Compound	Space group	Case	Theory	Remark	Result
bare Ir(111) surface	-	band of the bend of CH bonded to two C and Ru (mixed with the C-C stretch of CH bonded to two C and Ru; the highest in wavenumber of 6 such; 2 modes per cell) at the reacting site after the step RuCp2 → Ru(C5H5)* + C5H5*, 1.0 nm² cell	GGA-PBEsol	such values missed their lab check in r2SCAN+rVV10; the product may have lower forms	intensity-weighted harmonic frequency ΣI_iω_i/ΣI_i 1401 cm-1
hexagonal La2O3	-	Co_La defect, charge +3, spin 5/2, about Cs symmetry, nucleus: Co with 4 O at 1.79 to 1.83 Å, part of the defect and with the most spin	HSE	not checked against measurements; a lower, rearranged state exists	C_Q(⁵⁹Co) 62.0 MHz; electric field gradient asymmetry parameter 0.02
CH3CNCH2* dissociating to CH3C* + CH2N* on Al/Cu-terminated θ-CuAl2 (101)	-	-	harmonic transition-state theory on rev-vdW-DF2	this method missed its lab check on barriers	log10 of the forward rate constant in s⁻¹ at 200 °C -0.8; log10 of the forward rate constant in s⁻¹ at 300 °C 1.6; log10 of the forward rate constant in s⁻¹ at 400 °C 3.4
Ni(CH2CHCH2)2* → Ni(CH2CHCH2)* + CH2CHCH2* on I-precovered, Si-terminated NiSi2(111) (5.2 I/nm²)	-	1.15 nm² cell	rev-vdW-DF2	-	length of the breaking Ni-C bond in the transition state 2.75 angstrom; rigid-slab imaginary frequency at the first-order saddle point, given as a positive number 57 cm-1; Q_ads^TS (Bader, net) -1.08 e; ZPE correction to the forward barrier -0.04 eV
quartz (O2Si)	#154	V_O–V_O, net spin 1 μB at charge +1 and 0 μB at charge 0, in a metastable form at charge +1	r²SCAN	one charge is never the lowest (negative U); the carrier changes its orbital on the way; from an extrapolated curve; such barriers missed their lab check, and real ones can be far lower	electron capture barrier from Marcus theory (initial charge state +1) 1.95 eV; classical thermal barrier for hole capture from the 1D configuration-coordinate model, starting charge state 0 0.12 eV; E_b (Marcus), hole capture, q = 0 0.15 eV
β-Ga2O3	C2/m	Nb on Ga's site, charge +1, spin 1/2, on the Ga site with 6 O at a mean 2.00 Å, about Cs symmetry, nucleus: Ga with 4 O at 1.82 to 1.90 Å, 3.38 Å from the atom with the most spin	r²SCAN on HSE06 geometries	-	C_Q(⁶⁹Ga) 20.7 MHz; N↑ − N↓ in the atom's Voronoi cell 0.001 electrons
interstitial hydrogen close to the interface between SiO2 and GaN(1-100)	-	3.5 Å into the amorphous SiO2 from interface 2, bonded to 1 O at charge +1, bonded to 1 Si at charge -1, Fermi level at the VBM of GaN, against H2 molecules	HSE	one site in one model; not checked against measurements	formation energy (q = 0) 2.36 eV; formation energy (q = -1) 3.76 eV
a-In-Ga-O (cation ratio In:Ga = 3:1)	-	O atom (of a hydroxyl; neighbours Ga at 2.05 Å (which has 5 O), In at 2.20 Å (6 O), In at 2.47 Å (5 O); H at 1.000 Å; 1.0 Å from the defect) at interstitial H (charge +1; as a hydroxyl; nearest metals Ga at 2.4 Å, In at 2.6 Å, In at 2.7 Å, In at 2.9 Å and In at 3.1 Å)	LAK ΔSCF on r²SCAN geometries	a learned potential made the glass; without the cell's charged background, about 0.2 eV higher per unit of positive charge	core-electron binding energy shift ΔCEBE of O 1s from the O mean in the defect-free film 1.33 eV
surface reaction AlH(CH3)2(ads) → Al(CH3)2(ads) + H(ads) on CoAl(110) (Al/Co termination, Al precoverage 14.3 nm⁻²)	-	0.91 nm² cell	r²SCAN+rVV10//rev-vdW-DF2	the same calculation in rev-vdW-DF2 missed its lab check on clean surfaces' barriers; an adsorbed state may be short-lived; the slab's lower magnetic state isn't used	reverse E_a relative to isolated adsorbed products 0.01 eV
bare Al(111)	-	ordered monolayer of the thiol C8H18S (R-SH → RS* + ½ H2, R = octyl), 3.63 molecules per nm², 1 per cell	r²SCAN+rVV10 on rev-vdW-DF2 geometries	not checked against measurements; a thicker slab binds a little more weakly	grafting energy per molecule from the vapour onto the ungrafted surface (favourable when negative) -1.82 eV
monoclinic HfO2	-	V_O–W_Hf, on the O site with 3 Hf neighbours at a mean 2.08 Å, net spin 3 μB at charge -1 and 2 μB at charge -2	r²SCAN	the spin is unsure	ΔQ (-1/-2) 2.73 amu^½ Å; ΔR_max between charge states -1 and -2 0.15 angstrom
Al(CH3)2Cl adsorbed on Al-terminated RuAl(100) precovered with 2.5 (EtCp) per nm²	-	1.61 nm² cell	RPBE//rev-vdW-DF2	the search may have missed a lower arrangement of the layer; a rough estimate, and no saddle	adlayer penetration energy, referenced to the gas-phase molecule 1.95 eV
substitutional Ir at a site 1.2 Å below the Rh(110) surface	-	-	RPBE on rescaled rev-vdW-DF2 geometries	the same calculation in rev-vdW-DF2 missed its lab check on pure metals	Ir_Rh defect formation energy with chemical potentials from solid Ir and solid Rh -0.11 eV; ΔE_seg (this site minus the equivalent site at 5.2 Å depth) -0.05 eV
clean CoO(100)	-	reaction Co* + 2 Hacnac(g) → Co vacancy holding 2 H + Co(acnac)2(g) (acnac = 4-iminopent-2-en-2-olate) at a top Co atom (originally bonded to 5 O), 1.42 nm² cell	RPBE//r²SCAN+rVV10	r2SCAN+rVV10 missed its lab check on which materials etch; a structure isn't fully relaxed; another spin state is close in energy	net reaction energy per atom removed -1.11 eV
CdMg3Te4	#215	Zr_Mg defect, an ordered alloy	HSE	-	photoluminescence linewidth at room temperature for recombination of a conduction-band electron with the defect in charge state +2 0.28 eV
As replacing Al near the interface between an Al2O3 overlayer and cation-terminated In0.5Ga0.5As(001)	-	5.8 Å into the amorphous Al2O3 from interface 1, the upper cation-terminated (001) face of In0.5Ga0.5As against Al2O3, at a site bonded to 5 O	r²SCAN	one site in one model; one charge is only metastable; includes a wider rearrangement of the stack; not converged with the cell's size; the same calculation in HSE06 missed its lab check	Fermi level position above the In0.5Ga0.5As VBM where the stable charge state changes between +2 and 0 -0.66 eV; Fermi level position above the In0.5Ga0.5As VBM where the stable charge state changes between +1 and 0 -1.57 eV
HfO2 on GaN(0001)	-	Ga atom (bonded to 3 N at 1.87 to 1.88 Å; 0.0 Å from the defect's centre; 1.2 Å into the GaN from the interface at the Ga face (0001) of GaN) at a Ga dangling bond (backed by three N) (charge +1; 1.2 Å into the GaN from the interface at the Ga face (0001) of GaN) in a stack	r²SCAN ΔSCF on HSE06 geometries	atoms' shifts narrowly missed their lab check; one small model of the interface	Ga 2p core-level shift (CLS) referenced to the same atom in the defect-free cell 1.47 eV
Cu substituting for Co at the coincidence interface of Si-terminated CoSi2(111) with bcc Ta(110)	-	one solute atom per 1.22 nm², matched at 5:8 surface cells, rotated by 24.7°, Ta strained by 0.5% and -1.5%	RPBE	not checked against measurements; an idealized interface, with no sites tried inside the Ta	E_seg at the most stable segregation site, relative to a substitutional site in bulk CoSi2 (negative if bound) -0.05 eV
single W adatom on 1.5% biaxially tensile-strained Ag(111)	-	-	RPBE	not checked against measurements	hopping barrier along the easiest diffusion direction 0.023 eV
gas-phase Zr(N(CH3)2)4 + CH3 -> Zr(CH3NCH2)(N(CH3)2)3 + CH4	-	-	PBE0-D3(BJ)//ωB97X-D3(BJ)	the same calculation in ωB97M-V missed its lab check on transition metals' reaction enthalpies	H(products) − H(reactants) at 298 K -71.7 kJ mol⁻¹
amorphous InGaZnO_x (In/Ga/Zn molar ratio 1/4/1)	-	O atom (neighbours Ga at 1.81 Å (which has 4 O), In at 2.08 Å (5 O), In at 2.15 Å (6 O); 2.93 Å from the defect) at an O vacancy holding one H (charge -1; as H on metal; the missing O was bonded to 1 In, 2 Ga and 1 Zn; nearest metals Zn at 2.1 Å, In at 2.2 Å, Ga at 2.2 Å, Ga at 2.8 Å and Zn at 3.1 Å)	r²SCAN	not checked against measurements; a learned potential made the glass; it may ionize in a larger cell; metals trap two of the electrons, and in HSE06 such forms are almost never as stable as charge +1; without the cell's charged background, about 0.2 eV higher per unit of positive charge; with the core hole its sign may differ	initial-state O 1s core-level binding energy shift relative to the O average in the defect-free film -0.74 eV; initial-state O 1s core-level shift (CLS) from the same atom's binding energy in the pristine structure -0.81 eV
amorphous InGaZnO_x (In/Ga/Zn molar ratio 3/1/1)	-	O atom (bonded to 3 In and 1 Zn; 3.02 Å from the defect) at an O vacancy holding one H (charge +1; as H on metal; the missing O was bonded to 2 In and 1 Ga; nearest metals Ga at 1.8 Å, In at 2.1 Å, In at 2.6 Å, In at 3.2 Å and In at 3.7 Å)	r²SCAN	not checked against measurements; a learned potential made the glass; without the cell's charged background, about 0.2 eV higher per unit of positive charge; with the core hole its sign may differ	initial-state O 1s core-level binding energy shift relative to the O average in the defect-free film 0.04 eV; initial-state O 1s core-level shift (CLS) from the same atom's binding energy in the pristine structure 0.09 eV
S on O's site near the interface of amorphous HfO2 on monolayer MoS2	-	5.5 Å into the amorphous HfO2 from interface 2, at a site bonded to 3 Hf	TASK	one site in one model; not converged with the cell's size; its depth differs with its charge; the same calculation in HSE06 missed its lab check	U_eff (q = +3) -1.13 eV; U_eff (q = +2) 1.85 eV; U_eff (q = +1) -1.53 eV
wurtzite GaN	P63mc	B on Ga's site next to Mn on Ga's site, charge 0, spin 2, about C1 symmetry, nucleus: B with 4 N at 1.62 to 1.68 Å, part of the defect, 3.14 Å from the atom with the most spin	HSE	in a test radical the isotropic part was over 25% off the all-electron value	boron-11 hyperfine tensor eigenvalue closest to zero 2.48 MHz; intermediate-magnitude principal value of the ¹¹B hyperfine tensor 2.66 MHz; boron-11 HFC principal value (largest in magnitude) 5.08 MHz; core-polarization contribution to the ¹¹B isotropic hyperfine coupling constant -0.21 MHz